ZrP2S6 (space group R3) was studied in r²SCAN+rVV10, where its in-plane (ab) electron effective mass equals 1.4 m₀ and its electron effective mass m_e* along the c direction equals 2.7 m₀.